hexagonal Ti$_6$ZnAs$_2$ in P$\bar{6}$2m by SCAN+rVV10 -> electronic DOS in a window of about ±0.2 eV centered on the Fermi energy 0.672 states/eV per atom
PdIn in Pm-3m, Ru substituting for Pd, 1 in 16 by r2SCAN meta-GGA -> cell parameter a 3.262 Å, ⟨d$_{NN}$⟩ (dopant site, 8-fold coordination) 2.813 Å, relative change in volume per atom -0.483 %
trigonal Ba$_2$SrS$_3$ in P$\bar{3}$m1 by PET-MAD-S 1.6 (machine-learned potential) (remark: without LO-TO splitting) -> highest Γ-point phonon frequency 258 cm-1
Fe3Pt2Ni in P4/mmm, (110) surface, 5.6 Å film by PBEsol+DMFT -> computed energy band gap 0.00 eV
monoclinic Ti$_3$MoNi$_4$Si$_4$ in Pm by OFR2 -> electronic DOS in a window of about ±0.4 eV centered on the Fermi energy 0.625 states/eV per atom
Ti4AgAu5 in Cmmm by r2SCAN meta-GGA (remark: doubtful: the cells may be in different spin or electronic states, so their differences needn't come from the stated change) -> density ρ 12.56 g/cm3, mean distance to the closest neighbouring atom 2.768 Å, cell parameter a 4.803 Å, lattice constant b 14.72 Å, c lattice constant 4.803 Å, Au–neighbour distance averaged over the 10 closest atoms 2.839 Å
TiNb5Ni9 in Cm by DFT (PBEsol) -> electronic DOS in a window of about ±0.4 eV centered on the Fermi energy 0.981 states/eV per atom, Ti$_2$Ni$_3$–Nb$_2$Ni$_3$ mixing energy (C2/m endmembers as reference) 0.569 meV per atom
triclinic WSnS$_2$Te$_2$ in P1, Se-on-S substitution (Se$_{S}$) (site 1 of 4), 1 in every 8 substituted by r²SCAN+D3(BJ) -> electronic DOS in a window of about ±0.4 eV centered on the Fermi energy 0.304 states/eV per atom
rhombohedral PtAg$_4$ in R$\bar{3}$m, Zn-on-Ag substitution (Zn$_{Ag}$) (next to 12 Ag), 1 in every 28 substituted by r2SCAN meta-GGA -> substitution energy E$_{sub}$ -0.03 eV
CsY2TlSe4 in P-6m2, (11-20) surface, 4.1 Å film by r2SCAN meta-GGA -> electron affinity χ 2.52 eV
rhombohedral HfTi$_5$AlC$_3$ in R3m, neutral interstitial Ti (Ti$_{i}$), 40-atom host supercell, chemical potentials taken from the elemental phases by r²SCAN+SOC -> formation energy E$_f$ 4.10 eV
scheelite-type YVO4 in I41/a, Lu substituting for Y, 1 in 8 by r2SCAN meta-GGA (remark: doubtful: it includes the strain energy of another functional's geometry) -> substitution energy E$_{sub}$ 0.32 eV